First-principles data

- Al5GaAs4Sb2 (space group Cm, #8): PBE longitudinal speed of sound in a polycrystal 5.143 km/s, transverse speed of sound in a polycrystal 2.970 km/s, elastic Debye temperature 333.2 K
- aluminum antimonide (space group F-43m, #216): PET-OMat-S (machine-learned potential) longitudinal speed of sound in a polycrystal 4.618 km/s, transverse speed of sound in a polycrystal 2.636 km/s, elastic Debye temperature 280.0 K; vs observed: longitudinal speed of sound = 4.85 km/s (298 K), transverse speed of sound = 2.84 km/s, Debye temperature = 292 K
- InGa5P3As3 (space group P31m): PET-OMat-S (machine-learned potential) longitudinal speed of sound in a polycrystal 4.923 km/s, transverse speed of sound in a polycrystal 2.853 km/s, elastic Debye temperature 330.6 K
- In2Al5AsSbP5 (space group Cm): PET-MAD-S 1.6 (machine-learned potential) longitudinal speed of sound in a polycrystal 5.692 km/s, transverse speed of sound in a polycrystal 3.206 km/s, elastic Debye temperature 371.4 K